Simulation summary

oxygen diffusion along the Σ9 (221)[1-10] symmetric tilt grain boundary in bcc W was studied in GGA-PBEsol (remark: the same calculation in r2SCAN missed its lab check), where its energy of the substitutional O above the most stable state of O there equals 0.75 eV and its energy of the interstitial O above the most stable state of O there equals 0.00 eV.

Within GGA-PBEsol, O diffusion along the coincidence interface of Cu(111) with N-terminated wurtzite AlN(000-1) (matched at 13:9 surface cells, rotated by 13.9°, AlN strained by -2.2% and -2.2%) (remark: the same calculation in r2SCAN missed its lab check; an idealized interface; the cell's two interfaces act on each other across the thin layer) is found to have an energy of the substitutional O above the most stable state of O there of 0.34 eV.